PET-OMat-S (machine-learned potential) gives substitutional Cd on the Ga site (site 2 of 3) in rhombohedral ordered In0.5Ga1.5O3 (space group R3, No. 146) (1 in 12) a ΔE_sub of 2.84 eV.
PBE+D3(BJ) predicts that substitutional Hg on the Al site in monoclinic AlAsN2O (space group Cc, No. 9) (1 in 6) (remark: doubtful: it includes the strain energy of another functional's geometry) has a ΔE_sub of 7.48 eV.
LDA predicts that substitutional Ga on the Si site in trigonal C2SiTa (space group P3m1, No. 156) (1 in 9) (remark: doubtful: it includes the strain energy of another functional's geometry) has a ΔE_sub of 0.85 eV.
PBEsol predicts that substitutional Ta on the Sc site in B2 RuSc (1 in 16) (remark: doubtful) has a ΔE_sub of -0.74 eV.